Calculated properties

r2SCAN predicts that the (010) surface of TlGaO2 (Ima2) (12.0 Å film) has a surface formation energy of 0.9 J/m².